Simulation summary

At the DFT (LDA) level, C12H12CrO6 (R3) (at 1.5 GPa) (remark: doubtful: the result may have an error that comes from the set-up or the analysis) shows an electron effective mass m* of 2.95 m₀.
At the DFT (LDA) level, CdHfO3 (R32) (R3 chemical order, 12% hetero-pairs) (remark: doubtful: it includes the strain energy of another functional's geometry) shows a heat of formation of -2.69 eV atom⁻¹.